[HSE06 hybrid DFT] hexagonal BN, ruthenium at the boron position (Ru(B)): d_min(Ru–N), q = +1 = 1.85 Å, off-center displacement of Ru (charge state +1) = 1.16 Å, d_min(Ru–N), q = 0 = 1.90 Å, off-center displacement of Ru (charge state 0) = 1.22 Å, d_min(Ru–N), q = -1 = 1.97 Å, off-center displacement of Ru (charge state -1) = 1.34 Å
[r2SCAN meta-GGA] wurtzite GaN, ruthenium interstitial defect (Ru(i)): d_min(Ru–N), q = +3 = 2.11 Å, d_min(Ru–N), q = +2 = 2.20 Å, d_min(Ru–N), q = +1 = 2.19 Å, d_min(Ru–N), q = -1 = 1.98 Å
[r2SCAN meta-GGA] wurtzite AlN (P63mc), Ru on Al's site (remark: this charge state isn't settled): d_min(Ru–N), q = -1 = 2.12 Å, off-center displacement of Ru (charge state -1) = 0.24 Å
[r2SCAN meta-GGA] Al3 N4 Y1 (Cm), ruthenium interstitial defect (Ru(i)), ordered alloy: d_min(Ru–N), q = 0 = 1.91 Å, d_min(Ru–N), q = -1 = 2.05 Å, d_min(Ru–N), q = -2 = 2.19 Å
[r2SCAN meta-GGA] Al7 B1 N8 (Cm), ruthenium at the boron position (Ru(B)), ordered alloy: d_min(Ru–N), q = 0 = 2.05 Å, off-center displacement of Ru (charge state 0) = 0.33 Å, d_min(Ru–N), q = -1 = 2.16 Å, off-center displacement of Ru (charge state -1) = 0.36 Å, d_min(Ru–N), q = -2 = 2.25 Å, off-center displacement of Ru (charge state -2) = 0.22 Å
[DD-RSH-CAM] N5 Ta3 (Cmcm), ruthenium at the tantalum position (Ru(Ta)), 8f Wyckoff site, 6 N neighbours, mean distance 2.09 Å: d_min(Ru–N), q = +3 = 1.94 Å, off-center displacement of Ru (charge state +3) = 0.13 Å, d_min(Ru–N), q = 0 = 1.92 Å, off-center displacement of Ru (charge state 0) = 0.04 Å, d_min(Ru–N), q = -1 = 1.99 Å, off-center displacement of Ru (charge state -1) = 0.08 Å
[DD-RSH-CAM] ordered Sc0.125Al0.875N (Cm), ruthenium interstitial defect (Ru(i)), ordered alloy: d_min(Ru–N), q = +4 = 1.84 Å, d_min(Ru–N), q = +3 = 1.95 Å, d_min(Ru–N), q = +2 = 2.06 Å, d_min(Ru–N), q = +1 = 2.24 Å, d_min(Ru–N), q = 0 = 1.96 Å, d_min(Ru–N), q = -1 = 2.02 Å